Ba2Ag in I4/mmm was studied in DFT-PBEsol, where its compression modulus equals 17 GPa.